[PBE+D3(BJ)] NbMo₃S₈ in Imm2, No. 44, -2.4% axial strain along [100] at fixed cross-section: average distance from each atom to its closest neighbor = 2.397 Å, shortest Nb–X distance (X in the first shell) = 2.422 Å, longest Nb bond length in the first coordination shell = 2.443 Å
[rVV10] SrSnO₂ in Cmc2₁, No. 36 (remark: without LO-TO splitting): highest Γ-point phonon frequency = 520 1/cm